Calculated properties

fluorinated monoclinic ZrO2(-111), with 18.0 F per nm², reaction Zr(NH2)* + F* + NH3(g) → Zr(NH2)2* + HF(g) at a top Zr atom (originally bonded to 6 F; already out on the surface, 6.4 Å from its lattice site), in a rebuilt form of the surface, 1.33 nm² cell by r²SCAN+rVV10 (remark: not checked against measurements; a state may be metastable; includes a rearrangement of the surface; the surface has many rebuilt forms, and lower ones may exist; the surface is metastable, as it has a lower form) → ligand uptake energy (negative = exothermic) 0.95 eV
HfF4 (-111), reaction HfH2* + F* + SiH4(g) → HfH3* + SiH3F(g) at a top Hf atom (originally bonded to 6 F), 1.78 nm² cell by ωB97M-V//r²SCAN+rVV10 (remark: not checked against measurements) → ligand uptake energy (negative = exothermic) 0.88 eV
ZrF4 in the amorphous phase, reaction Zr* + PMe3(g) → Zr(PMe3)* at a top Zr atom (originally bonded to 6 F), 1.39 nm² cell by RPBE//r²SCAN+rVV10 (remark: not checked against measurements; one site of one small amorphous model) → ligand uptake energy (negative = exothermic) -0.43 eV
five-coordinate site of CrF3(01-12), reaction Cr* + F* + HCl(g) → CrCl* + HF(g) at a top Cr atom (originally bonded to 5 F), 1.27 nm² cell by HSE06-D3(BJ)//r²SCAN+rVV10 (remark: not checked against measurements; a state may be metastable) → ligand uptake energy (negative = exothermic) -0.17 eV
bare bixbyite Y2O3(111) surface, reaction Y(SCH3)2* + CH3SH(g) → Y(SCH3)3* + H* (on O) at a top Y atom (originally bonded to 5 O), 1.94 nm² cell by r²SCAN+rVV10 (remark: not checked against measurements; a state may be metastable) → ligand uptake energy (negative = exothermic) -1.57 eV
fluorinated α-Al2O3(0001) with 10.2×10¹⁴ F/cm², reaction Al* + F* + iPrOH(g) → Al(OiPr)* + HF(g) at a top Al atom (originally bonded to 3 F and 3 O), in a rebuilt form of the surface, 1.37 nm² cell by ωB97M-V//r²SCAN+rVV10 (remark: not checked against measurements; the surface has many rebuilt forms, and lower ones may exist) → ligand uptake energy (negative = exothermic) -0.74 eV
HfF4 (-111), reaction Hf* + F* + SiCl4(g) → HfCl* + SiFCl3(g) at a top Hf atom (originally bonded to 6 F), 1.78 nm² cell by r²SCAN+rVV10 (remark: not checked against measurements) → ligand uptake energy (negative = exothermic) -0.32 eV
GaF3(01-12) at its sixfold site, reaction GaBr2* + F* + SiBr4(g) → GaBr3* + SiFBr3(g) at a top Ga atom (originally bonded to 6 F), 2.01 nm² cell by rev-vdW-DF2//r²SCAN+rVV10 (remark: not checked against measurements; a state may be metastable) → ligand uptake energy (negative = exothermic) 0.05 eV
bare CaO(100), reaction CaCl2(NH3)* + NH3(g) → CaCl2(NH3)2* at a top Ca atom (originally bonded to 5 O), 1.37 nm² cell by r²SCAN+rVV10 (remark: not checked against measurements; a state may be metastable) → ligand uptake energy (negative = exothermic) -0.47 eV
InF3(01-12), reaction In* + CH3CN(g) → In(CH3CN)* at a top In atom (originally bonded to 6 F), 1.17 nm² cell by HSE06-D3(BJ)//r²SCAN+rVV10 (remark: not checked against measurements) → ligand uptake energy (negative = exothermic) -0.83 eV
ScF3(100) at its sixfold site, reaction ScBr2* + F* + HBr(g) → ScBr3* + HF(g) at a top Sc atom (originally bonded to 6 F), 1.62 nm² cell by ωB97M-V//r²SCAN+rVV10 (remark: not checked against measurements; a state may be metastable) → ligand uptake energy (negative = exothermic) 0.67 eV
fluorinated rutile SnO2(110), with 9.3 F per nm², reaction Sn(SCH3)2* + F* + CH3SH(g) → Sn(SCH3)3* + HF(g) at a top Sn atom (originally bonded to 5 O and 1 F), 1.29 nm² cell by HSE06-D3(BJ)//r²SCAN+rVV10 (remark: not checked against measurements; a state may be metastable; sensitive to the slab's thickness) → ligand uptake energy (negative = exothermic) -0.58 eV
α-AlF3(01-12) + 1 AlF3, reaction Al* + DME(g) → Al(DME)* (DME = 1,2-dimethoxyethane) at the added Al atom (originally bonded to 5 F), 1.92 nm² cell by rev-vdW-DF2//r²SCAN+rVV10 (remark: not checked against measurements; a state may be metastable) → ligand uptake energy (negative = exothermic) -1.92 eV
(110) face of alpha-PdCl2, reaction Pd* + Cl* + H2(g) → PdH* + HCl(g) at a top Pd atom (originally bonded to 4 Cl), 1.55 nm² cell by rev-vdW-DF2//r²SCAN+rVV10 (remark: not checked against measurements) → ligand uptake energy (negative = exothermic) 0.79 eV
Cr2O3 (01-12) surface, no adsorbates, reaction Cr(HCOO)* + HCOOH(g) → Cr(HCOO)2* + H* (on O) at a top Cr atom (originally bonded to 5 O), 1.32 nm² cell by rev-vdW-DF2//r²SCAN+rVV10 (remark: not checked against measurements; a state may be metastable) → ligand uptake energy (negative = exothermic) -1.58 eV
BaF2 (111), reaction Ba* + F* + Ga(NMe2)3(g) → Ba(NMe2)* + GaF(NMe2)2(g) at a top Ba atom (originally bonded to 7 F), 1.48 nm² cell by HSE06-D3(BJ)//r²SCAN+rVV10 (remark: not checked against measurements) → ligand uptake energy (negative = exothermic) 1.41 eV